Calculated properties

When monoclinic Rb2GaScO4 (space group P2/m) is calculated with r2SCAN, the density is 5.225 g/cm³, the mean distance to the nearest neighbour is 2.271 Å, the lattice constant a is 5.504 Å, the lattice constant b is 3.175 Å, the lattice constant c is 6.624 Å and the β of the conventional cell is 106.3 °.

When orthorhombic Ca3MgC8 (space group Immm) is calculated with r2SCAN, the density is 2.063 g/cm³, the mean distance to the nearest neighbour is 1.641 Å, the lattice constant a is 5.937 Å, the lattice constant b is 6.258 Å, the lattice constant c is 10.43 Å and the mean distance from Mg to its 2 nearest neighbours is 2.341 Å.

We ran r2SCAN on orthorhombic AuCuZn2 (space group Pmmn) and found that its density is 11.52 g/cm³, its mean distance to the nearest neighbour is 2.666 Å, its lattice constant a is 4.399 Å, its lattice constant b is 5.586 Å, its lattice constant c is 4.590 Å and its mean distance from the Au site to its 12 nearest neighbours is 2.717 Å.

We ran r2SCAN+rVV10 on Ta2Nb2S7Se (space group P3m1) and found that its density is 5.937 g/cm³, its mean distance to the nearest neighbour is 2.482 Å, its lattice constant a is 3.387 Å, its lattice constant c is 23.96 Å and its mean distance from the Nb site to its 6 nearest neighbours is 2.479 Å.

When cubic MgCd3Se4 (space group P-43m) is calculated with r2SCAN, the density is 4.988 g/cm³, the mean distance to the nearest neighbour is 2.605 Å, the lattice constant a is 6.087 Å, the mean distance from Mg to its 4 nearest neighbours is 2.574 Å and the mean distance from Cd to its 4 nearest neighbours is 2.657 Å.

We ran r2SCAN on trigonal CrTaAs2 (space group P-3m1) and found that its density is 9.141 g/cm³, its mean distance to the nearest neighbour is 2.571 Å, its lattice constant a is 3.615 Å, its lattice constant c is 6.146 Å and its mean distance from the Ta site to its 8 nearest neighbours is 2.744 Å.

We ran PBEsol on orthorhombic Cu4AgIn (space group Cmmm) and found that its density is 9.605 g/cm³, its mean distance to the nearest neighbour is 2.536 Å, its lattice constant a is 4.237 Å, its lattice constant b is 9.209 Å, its lattice constant c is 4.225 Å and its mean distance from the Cu site to its 12 nearest neighbours is 2.711 Å.

We ran PBEsol on orthorhombic TiZr3 (space group Pmm2) and found that its density is 6.335 g/cm³, its mean distance to the nearest neighbour is 3.065 Å, its lattice constant a is 3.135 Å, its lattice constant b is 4.987 Å, its lattice constant c is 5.391 Å and its mean distance from the Ti site to its 12 nearest neighbours is 3.094 Å.

When tetragonal LaLiOSe (space group P4/nmm) is calculated with r2SCAN, the density is 5.258 g/cm³, the mean distance to the nearest neighbour is 2.469 Å, the lattice constant a is 4.092 Å, the lattice constant c is 9.086 Å and the mean distance from the Li site to its 8 nearest neighbours is 2.726 Å.

In experiments on Li3AsO4 (orthorhombic, Pnma), the density is 3.07 g/cm³. When Li3AsO4 (space group I-42m) is calculated with r2SCAN, the density is 3.203 g/cm³, the mean distance to the nearest neighbour is 1.795 Å, the lattice constant a is 4.408 Å, the lattice constant c is 8.523 Å and the mean distance from the As site to its 4 nearest neighbours is 1.696 Å.

We ran r2SCAN on tetragonal Hf2Te (space group I4/mmm) and found that its density is 12.31 g/cm³, its mean distance to the nearest neighbour is 3.055 Å, its lattice constant a is 3.701 Å, its lattice constant c is 9.544 Å and its mean distance from the Hf site to its 10 nearest neighbours is 3.088 Å.

As measured, InS (orthorhombic, Pnnm) has a density of 5.2 g/cm³ (298 K). We ran HSE06+D3 on InS (space group P63/mmc) and found that its density is 4.542 g/cm³, its mean distance to the nearest neighbour is 2.515 Å, its lattice constant a is 3.872 Å, its lattice constant c is 16.54 Å and its mean distance from the In site to its 4 nearest neighbours is 2.585 Å.

When cubic LiScCu4 (space group F-43m) is calculated with r2SCAN, the density is 6.127 g/cm³, the mean distance to the nearest neighbour is 2.579 Å, the lattice constant a is 6.923 Å and the mean distance from the Sc site to its 16 nearest neighbours is 2.903 Å.

We ran r2SCAN on monoclinic YLuTi2N2O4 (space group C2) and found that its density is 6.600 g/cm³, its mean distance to the nearest neighbour is 2.008 Å, its lattice constant a is 9.408 Å, its lattice constant b is 5.424 Å, its lattice constant c is 5.476 Å and its β of the conventional cell is 125.6 °.

We ran r2SCAN on cubic CaAgLaGa (space group F-43m) and found that its density is 5.670 g/cm³, its mean distance to the nearest neighbour is 3.237 Å, its lattice constant a is 7.475 Å and its mean distance from the Ag site to its 8 nearest neighbours is 3.237 Å.

We ran r2SCAN on tetragonal Li2AgPS4 (space group I-42m) and found that its density is 2.932 g/cm³, its mean distance to the nearest neighbour is 2.210 Å, its lattice constant a is 5.592 Å, its lattice constant c is 10.18 Å and its mean distance from the P site to its 4 nearest neighbours is 2.055 Å.